[r²SCAN] Sc₂MnFeSi₂C [Cm]: zz component of the C electric-field-gradient tensor in its principal axis system = -2.43 ×10²¹ V/m², EFG asymmetry parameter η at the C site = 0.56
[r²SCAN] Ni₃In₂Sn intermetallic [P6/mmm]: zz component of the Ni electric-field-gradient tensor in its principal axis system = -3.88 ×10²¹ V/m², EFG asymmetry parameter η at the Ni site = 0.07, magnitude of the Ni quadrupole coupling constant = 15.2 MHz, highest-frequency Ni NQR line = 7.60 MHz, zz component of the In electric-field-gradient tensor in its principal axis system = -16.7 ×10²¹ V/m², EFG asymmetry parameter η at the In site = 0.00
[r²SCAN] Ca2Ir3ZnAl4 [P-4m2]: zz component of the Ca electric-field-gradient tensor in its principal axis system = 2.02 ×10²¹ V/m², EFG asymmetry parameter η at the Ca site = 0.27, magnitude of the Ca quadrupole coupling constant = 1.99 MHz, highest-frequency Ca NQR line = 0.423 MHz, zz component of the Zn electric-field-gradient tensor in its principal axis system = 4.51 ×10²¹ V/m², EFG asymmetry parameter η at the Zn site = 0.00
[r2SCAN+rVV10] lanthanum yttrium telluride LaY₂Te₃ [Immm]: zz component of the La electric-field-gradient tensor in its principal axis system = -5.07 ×10²¹ V/m², EFG asymmetry parameter η at the La site = 0.03, magnitude of the La quadrupole coupling constant = 25.3 MHz, highest-frequency La NQR line = 5.41 MHz, zz component of the Y electric-field-gradient tensor in its principal axis system = 1.38 ×10²¹ V/m², EFG asymmetry parameter η at the Y site = 0.15
[r2SCAN+rVV10] rubidium cobalt palladium sulfide Rb₂CoPd₂S₄ [Fmmm]: zz component of the Rb electric-field-gradient tensor in its principal axis system = -3.06 ×10²¹ V/m², EFG asymmetry parameter η at the Rb site = 0.33, magnitude of the Rb quadrupole coupling constant = 9.88 MHz, highest-frequency Rb NQR line = 5.03 MHz, zz component of the Co electric-field-gradient tensor in its principal axis system = -12.6 ×10²¹ V/m², EFG asymmetry parameter η at the Co site = 0.55
[r²SCAN] NaZnSb [P4/nmm]: zz component of the Na electric-field-gradient tensor in its principal axis system = 0.03 ×10²¹ V/m², zz component of the Zn electric-field-gradient tensor in its principal axis system = -1.47 ×10²¹ V/m², EFG asymmetry parameter η at the Zn site = 0.00, magnitude of the Zn quadrupole coupling constant = 4.33 MHz, highest-frequency Zn NQR line = 1.30 MHz, zz component of the Sb electric-field-gradient tensor in its principal axis system = -0.69 ×10²¹ V/m²
[r²SCAN] SrMgZn₁₁ intermetallic [C2/m]: zz component of the Sr electric-field-gradient tensor in its principal axis system = 2.09 ×10²¹ V/m², EFG asymmetry parameter η at the Sr site = 0.05, magnitude of the Sr quadrupole coupling constant = 15.4 MHz, highest-frequency Sr NQR line = 2.57 MHz, zz component of the Mg electric-field-gradient tensor in its principal axis system = -0.54 ×10²¹ V/m², EFG asymmetry parameter η at the Mg site = 0.01
[r2SCAN+U] ZnFeO(PO₄) [Cc]: zz component of the Zn electric-field-gradient tensor in its principal axis system = -11.8 ×10²¹ V/m², EFG asymmetry parameter η at the Zn site = 0.23, magnitude of the Zn quadrupole coupling constant = 34.8 MHz, highest-frequency Zn NQR line = 10.3 MHz, zz component of the Fe electric-field-gradient tensor in its principal axis system = -14.4 ×10²¹ V/m², EFG asymmetry parameter η at the Fe site = 0.18